Calculated properties

BiMnNa (P4/nmm, no. 129); r²SCAN+rVV10 and HSE06; electronic permittivity 10.1; ionic permittivity 3.64; refractive index 3.19; birefringence 0.411; reflectance below the gap 0.273; electronic polarisability 13.9 Å³ per formula unit
SrFe2(SO3)4 (P2/m), at 300 K; r²SCAN+U; frequency below which heat is carried (50%) 55 cm-1; frequency below which heat is carried (90%) 181 cm-1